{"compound": "non-crystalline In-Zn oxide of metal composition In:Zn = 1:3", "system": "O atom (neighbours Zn at 1.89 Å (which has 3 O), Zn at 2.06 Å (4 O), Zn at 2.06 Å (4 O), In at 2.25 Å (5 O); 1.57 Å from the defect) at an O vacancy (charge +2; the missing O was bonded to 1 In and 3 Zn; nearest metals Zn at 2.1 Å, Zn at 2.1 Å, In at 2.5 Å, Zn at 2.8 Å and In at 3.3 Å)", "method": "HSE06 ΔSCF on r2SCAN geometries", "remark": "not checked against measurements; a learned potential made the glass; without the cell's charged background, about 0.2 eV higher per unit of positive charge", "core-electron binding energy shift ΔCEBE of O 1s from the O mean in the defect-free film [eV]": 1.23}
{"compound": "amorphous In-Ga-Zn oxide (In:Ga:Zn = 4:1:1)", "system": "O atom (of a hydroxyl; neighbours Zn at 2.06 Å (which has 4 O), Zn at 2.18 Å (4 O), In at 2.35 Å (6 O); H at 0.969 Å; 0.97 Å from the defect) at an O vacancy holding two H (charge +2; as one H on metal and a hydroxyl; the missing O was bonded to 3 In and 1 Zn; nearest metals In at 2.1 Å, In at 2.3 Å, Zn at 2.3 Å, In at 2.6 Å and Ga at 3.3 Å)", "method": "r2SCAN ΔSCF", "remark": "a learned potential made the glass; without the cell's charged background, about 0.2 eV higher per unit of positive charge", "core-electron binding energy shift ΔCEBE of O 1s from the O mean in the defect-free film [eV]": 1.96}
{"compound": "amorphous In-Ga oxide (In:Ga = 1:2)", "system": "O atom (neighbours Ga at 1.78 Å (which has 4 O), Ga at 1.84 Å (4 O), In at 2.25 Å (6 O); 3.31 Å from the defect) at an O vacancy holding one H (charge -1; as H on metal; the missing O was bonded to 3 Ga; nearest metals Ga at 2.0 Å, Ga at 2.0 Å, Ga at 2.6 Å, In at 3.2 Å and Ga at 3.3 Å)", "method": "r2SCAN ΔSCF", "remark": "not checked against measurements; a learned potential made the glass; metals trap two of the electrons, and in HSE06 such forms are almost never as stable as charge +1; without the cell's charged background, about 0.2 eV higher per unit of positive charge", "core-electron binding energy shift ΔCEBE of O 1s from the O mean in the defect-free film [eV]": 0.24}
{"compound": "SiO2 on the polar faces of Al0.25Ga0.75N", "system": "added O atom (bonded to 2 Al at 1.81 to 1.82 Å and 1 Ga at 1.94 Å; 1.0 Å into the Al0.25Ga0.75N from the interface at the N face (000-1) of Al0.25Ga0.75N) at an N dangling bond (backed by two Al and one Ga) with O in place of the N (charge 0; 1.0 Å into the Al0.25Ga0.75N from the interface at the N face (000-1) of Al0.25Ga0.75N) in a stack", "method": "HSE06 ΔSCF", "remark": "atoms' shifts narrowly missed their lab check; one small model of the interface; includes this model's interface dipole", "core-level shift (CLS) of O 1s from its mean binding energy inside the pristine (defect-free) amorphous SiO2 [eV]": -0.09}
{"compound": "α-cristobalite SiO2(101) with 4.9 single silanols per nm²", "system": "O atom (bonded to C and Zr; accepting an H bond from O; one of 4 alike) of intact adsorbed Zr(OEt)4, coverage 0.61 per nm²", "method": "r2SCAN ΔSCF on r2SCAN+rVV10 geometries", "remark": "not checked against measurements", "core-level O 1s binding-energy shift (relative to O bonded to C and Zr in gaseous Zr(OEt)4) [eV]": 0.01, "initial-state part of the O 1s shift (relative to O bonded to C and Zr in gaseous Zr(OEt)4) [eV]": 0.70, "final-state (screening) part of the O 1s shift (relative to O bonded to C and Zr in gaseous Zr(OEt)4) [eV]": -0.69}
{"compound": "beta-Ga2O3", "system": "Zr replacing Ga complexed with Be replacing Ga, charge 0, on the Ga site with 4 O at 1.84 to 1.87 Å and the Ga site with 6 O at 1.94 to 2.08 Å, atom: O with 1 Be at 1.74 Å, 1 Ga at 1.97 Å and 1 Zr at 1.97 Å, 1.7 Å from the defect", "method": "HSE06 ΔSCF on r2SCAN geometries", "remark": "such values missed their lab check", "O 1s binding energy shift with respect to the corresponding site in the pristine bulk [eV]": -0.29, "O 1s XPS chemical shift vs. the mean of all oxygen sites in the defect-free crystal [eV]": -0.52}
{"compound": "monoclinic ZrO2", "space_group": "P21/c", "system": "Sc on Zr's site next to Ta on Zr's site, charge 0, atom: O with 1 Ta at 2.04 Å, 2 Zr at 2.16 to 2.27 Å and 1 Sc at 2.39 Å, 2.0 Å from the defect", "method": "r2SCAN ΔSCF", "remark": "such values missed their lab check", "O 1s binding energy shift with respect to the corresponding site in the pristine bulk [eV]": 0.05, "O 1s XPS chemical shift vs. the mean of all oxygen sites in the defect-free crystal [eV]": 0.27, "initial-state contribution to the O 1s core-level shift relative to the same site in the perfect crystal [eV]": 0.09, "core-hole screening component of the oxygen 1s XPS chemical shift vs. the same crystallographic site in the defect-free crystal [eV]": -0.04}
{"compound": "amorphous HfO2 on amorphous InGaZn4O7", "system": "O atom (bonded to 1 H at 1.00 Å, 2 Zn at 2.04 to 2.05 Å and 1 In at 2.14 Å; bonded to the added H; 2.2 Å into the amorphous InGaZn4O7 from the interface) at an O vacancy with added 2 H (charge +4; 2.0 Å into the amorphous InGaZn4O7 from the interface) in a stack", "method": "HSE06 ΔSCF", "remark": "atoms' shifts narrowly missed their lab check; one small model of the interface; includes a wider rearrangement of the stack; the passivant doesn't stay bonded at the defect", "O 1s binding energy shift with respect to the same atom without the defect [eV]": 2.51}
{"compound": "bilayer model 2 of a-SiO2 on top of a-InGaZnO4", "system": "O atom (bonded to 2 Ga at 1.88 to 1.89 Å, 1 Zn at 2.04 Å and 1 In at 2.21 Å; 2.6 Å from the defect's centre; 2.2 Å into the amorphous InGaZnO4 from the interface) at an O vacancy with added F (charge +1; 4.0 Å into the amorphous InGaZnO4 from the interface) in a stack", "method": "PBEsol ΔSCF on HSE06 geometries", "remark": "atoms' shifts narrowly missed their lab check; one small model of the interface; includes a wider rearrangement of the stack; atoms move off their sites", "core-level shift (CLS) of O 1s from its mean binding energy inside the pristine (defect-free) amorphous InGaZnO4 [eV]": 0.99, "O 1s initial-state shift with respect to the average binding energy in the interior of the amorphous InGaZnO4 without the defect [eV]": 0.72, "screening contribution to the O 1s binding-energy shift with respect to the average inside the a-InGaZnO4 without the defect [eV]": 0.27}
{"compound": "non-crystalline In-Zn oxide of metal composition In:Zn = 1:5", "system": "hydroxyl's O at interstitial H (charge -1; with two electrons trapped on metals)", "method": "r2SCAN ΔSCF", "remark": "a learned potential made the glass; without the cell's charged background, about 0.2 eV higher per unit of positive charge; most sites may ionize in a larger cell; some sites include a lasting rearrangement of the glass; most sites are probably less stable than at charge +1", "O 1s ⟨ΔEb⟩ over 24 sites (zero at the mean O binding energy of the film without defects) [eV]": 1.11, "O 1s core-level shift (CLS) from the mean O 1s BE of the defect-free film, minimum across 24 sites [eV]": 0.10, "O 1s core-level binding energy shift relative to the O average in the defect-free film (maximum over 24 sites) [eV]": 1.89, "O 1s XPS binding energy shift from the oxygen average of the defect-free film, mean of the 8 sites coordinated to 1 In and 2 Zn [eV]": 1.25, "O 1s XPS binding-energy shift from the element's average in the defect-free film (mean over the 3 sites 2-fold coordinated by Zn) [eV]": 0.65, "O 1s XPS binding-energy shift from the element's average in the defect-free film (mean over the 11 sites 3-fold coordinated by Zn) [eV]": 1.20}
{"compound": "orthorhombic Hf0.5Zr0.5O2 capacitor with W(001) electrodes and 6.0 excess oxygen atoms per nm²", "system": "added O atom (bonded to 2 Zr at 2.04 to 2.06 Å and 1 W at 2.07 Å; 1.9 Å into the orthorhombic Hf0.5Zr0.5O2 from the electrode's outer plane that the polarization points towards) at interstitial O (1.9 Å into the orthorhombic Hf0.5Zr0.5O2 from the electrode's outer plane that the polarization points towards) in a stack", "method": "r2SCAN ΔSCF", "remark": "atoms' shifts narrowly missed their lab check; one small model of the interface; the stack has a lower, rebuilt form; includes a wider rearrangement of the stack; the shift's zero is unsure by a few tenths of an eV", "O 1s core-level shift from the average 3–5.5 Å-from-metal line of undefected orthorhombic Hf0.5Zr0.5O2 [eV]": -0.56}
{"compound": "amorphous In-Ga-Zn-O (In:Ga:Zn = 3:2:1)", "system": "O atom (of a hydroxyl; neighbours Ga at 2.07 Å (which has 4 O), In at 2.20 Å (6 O), In at 2.26 Å (7 O); H at 0.979 Å; 0.98 Å from the defect) at interstitial H (charge -1; as a hydroxyl; nearest metals Ga at 2.6 Å, Ga at 2.6 Å, In at 2.6 Å, Ga at 2.6 Å and In at 2.7 Å)", "method": "LAK ΔSCF on r2SCAN geometries", "remark": "a learned potential made the glass; it may ionize in a larger cell; metals trap two of the electrons, and in HSE06 such forms are almost never as stable as charge +1; without the cell's charged background, about 0.2 eV higher per unit of positive charge", "core-electron binding energy shift ΔCEBE of O 1s from the O mean in the defect-free film [eV]": 1.21}
{"compound": "Al2O3 on GaN(0001)", "system": "O atom (bonded to 4 Ga at 1.97 to 2.14 Å; 0.2 Å from the defect's centre; 1.6 Å into the GaN from the interface at the Ga face (0001) of GaN) at an N vacancy (charge +3; 1.5 Å into the GaN from the interface at the Ga face (0001) of GaN) in a stack", "method": "PBEsol ΔSCF on HSE06 geometries", "remark": "atoms' shifts narrowly missed their lab check; one small model of the interface; the glass has partly ordered; includes a wider rearrangement of the stack; atoms move off their sites", "O 1s binding energy shift with respect to the same atom without the defect [eV]": 1.12, "O 1s chemical shift due to initial-state effects, relative to the same atom in the defect-free system [eV]": 2.12, "final-state term of ΔEB(O 1s) relative to the same atom in the defect-free model [eV]": -1.00}
{"compound": "non-crystalline Ga-Zn oxide of metal composition Ga:Zn = 1:2", "system": "O atom (neighbours Zn at 1.91 Å (which has 4 O), Zn at 1.93 Å (4 O), Zn at 2.02 Å (4 O), Zn at 2.03 Å (4 O)), defect-free quenched configuration #7", "method": "r2SCAN ΔSCF", "remark": "not checked against measurements; a learned potential made the glass", "core-electron binding energy shift ΔCEBE of O 1s from the O mean in the defect-free film [eV]": -0.43}
{"compound": "all-amorphous HfO2-on-InGaZnO4 stack", "system": "O atom (bonded to 3 Zn at 1.92 to 2.09 Å and 1 In at 2.10 Å; 2.9 Å from the defect's centre; 0.2 Å into the amorphous InGaZnO4 from the interface) at an O vacancy with added F (charge +1; 0.9 Å into the amorphous InGaZnO4 from the interface) in a stack", "method": "PBEsol ΔSCF on HSE06 geometries", "remark": "atoms' shifts narrowly missed their lab check; one small model of the interface; includes a wider rearrangement of the stack", "O 1s binding energy shift with respect to the same atom without the defect [eV]": 0.69, "O 1s chemical shift due to initial-state effects, relative to the same atom in the defect-free system [eV]": 0.72, "final-state term of ΔEB(O 1s) relative to the same atom in the defect-free model [eV]": -0.03}
{"compound": "all-amorphous Al2O3-on-In3GaZn2O8 stack", "system": "O atom (bonded to 1 H at 1.00 Å and 2 In at 2.13 to 2.23 Å; bonded to the added H; 2.2 Å into the amorphous In3GaZn2O8 from the interface) at C on O's site with added H (charge +5; 0.7 Å into the amorphous In3GaZn2O8 from the interface) in a stack", "method": "PBEsol ΔSCF on HSE06 geometries", "remark": "atoms' shifts narrowly missed their lab check; one small model of the interface; includes a wider rearrangement of the stack; an unsure alignment; atoms move off their sites", "O 1s binding energy shift with respect to the same atom without the defect [eV]": 0.76, "O 1s chemical shift due to initial-state effects, relative to the same atom in the defect-free system [eV]": 0.10, "final-state term of ΔEB(O 1s) relative to the same atom in the defect-free model [eV]": 0.66}